DFT results

A (010) slab of meyerhofferite (CaB3O3(OH)5·H2O) (H termination above O2H) was studied in r2SCAN+rVV10, where its surface energy equals 0.37 J/m^2. A (010) slab of Bi6Cr2O15 (Ccc2) (O termination above Bi) was studied in DFT-r2SCAN, where its surface energy equals 0.39 J/m^2. The (01-11) surface of Yb2O2Se (P-3m1) (ending in O over Yb) was studied in DFT-r2SCAN, where its surface energy equals 0.73 J/m^2. Within r2SCAN+rVV10, a (0001) slab of InIrSe3 (R-3) (a half-occupied layer of In termination above 3 Se) is found to have a surface energy of 0.48 J/m^2.